| compound | space group | case | method | result |
|---|---|---|---|---|
| AuGaZr | - | (11-20) surface slab, thickness t ≈ 9 Å | DFT-PBEsol | a 6.675 Å; b-axis lattice constant 7.500 Å; average nearest-neighbor distance ⟨dNN⟩ 2.642 Å; out-of-plane distance between the outermost atoms 6.842 Å |
| HgS2Zn | - | (11-20) surface slab, around 8 Å in thickness, indices relative to the ordered structure's axes | DFT-PBEsol | a 6.852 Å; b-axis lattice constant 6.941 Å; average nearest-neighbor distance ⟨dNN⟩ 2.332 Å; out-of-plane distance between the outermost atoms 6.677 Å |
| BPt2Rh4Sc2 | I4/mmm, No. 139 | - | DFT-r2SCAN | a 5.690 Å; lattice parameter c 7.975 Å; mass per unit volume 11.61 g/cm³; average nearest-neighbor distance ⟨dNN⟩ 2.238 Å; smallest interatomic separation 2.065 Å |
| Ag7BaZn5 | Cm, No. 8 | Au_{Ag} (next to 6 Ag, 2 Ba and 4 Zn), 1 of 14 replaced | DFT-PBEsol | a 10.74 Å; b-axis lattice constant 9.364 Å; lattice parameter c 5.173 Å; mean distance between the dopant and its 12 nearest neighbours 2.926 Å; ΔV_atom/V_atom -0.064 % |